Simulation summary

[LAK on r²SCAN geometries] a-InGaZnO4 (low density, 5.53 g/cc), O atom (bonded to 3 In and 1 Zn at 1.98 to 2.25 Å), quenched sample no. 5, free of defects (remark: such values missed their lab check; a learned potential made the glass): quadrupole coupling C_Q of ¹⁷O = 1.47 MHz